First-principles data

formula  case  functional  remark  ³³S nuclear quadrupole coupling constant [MHz]  site spin magnetisation (Voronoi-cell integration) [electrons]
monoclinic hafnium oxide  S–Zr defect pair (S_O–Zr_Hf), charge +1, spin 1/2, on the O site with 3 Hf at a mean 2.08 Å, about C1 symmetry, nucleus: S with 2 O at 2.35 to 2.58 Å, 3 Hf at 2.43 to 2.78 Å and 1 Zr at 2.89 Å, part of the defect and with the most spin  r2SCAN on HSE06 geometries  this charge is never the stable one  -30.2  0.525